Computed values

| Crystal | Space group | System | Method | Remark | Result |
|---|---|---|---|---|---|
| 4H-CSi | P6₃mc | Cl_C-Hᵢ, 4H polytype, charge +1, spin 1/2, on the quasi-cubic site of C, about C1 symmetry, nucleus: C with 4 Si at 1.83 to 1.90 Å, 1.83 Å from the atom with the most spin | DD-PBE0 on HSE06 geometries | - | isotropic ¹³C hyperfine coupling constant 32.3 MHz; b(¹³C) (where A∥ = a + 2b) 1.72 MHz; spin density integrated over the atom's Voronoi cell 0.030 electrons |
| C | Fd-3m | O on C's site next to a vacancy of C, charge -1, spin 3/2, about Cs symmetry, nucleus: C with 4 C at 1.54 to 1.56 Å, 4.71 Å from the atom with the most spin, mean of 2 alike | DD-PBE0 on HSE06 geometries | the ground state is unsure | isotropic ¹³C hyperfine coupling constant 9.56 MHz; b(¹³C) (where A∥ = a + 2b) 1.28 MHz; spin density integrated over the atom's Voronoi cell 0.029 electrons |
| Si | - | Pt_Si-Cᵢ, charge +1, spin 1/2, about Cs symmetry, nucleus: C with 3 Si at 1.81 to 1.84 Å, part of the defect and with the most spin | r2SCAN on HSE06 geometries | in a test radical the isotropic part was over 25% off the all-electron value | isotropic ¹³C hyperfine coupling constant 102 MHz; b(¹³C) (where A∥ = a + 2b) 49.9 MHz |
| monoclinic HfO₂ | - | C_O-F_O, charge +2, spin 1/2, on the O site with 3 Hf at a mean 2.08 Å and the O site with 3 Hf at a mean 2.08 Å, about C1 symmetry, nucleus: C with 1 O at 1.45 Å and 2 Hf at 2.18 to 2.20 Å, part of the defect and with the most spin | DD-PBE0 on HSE06 geometries | - | isotropic ¹³C hyperfine coupling constant 94.0 MHz; b(¹³C) (where A∥ = a + 2b) 63.8 MHz; spin density integrated over the atom's Voronoi cell 0.721 electrons |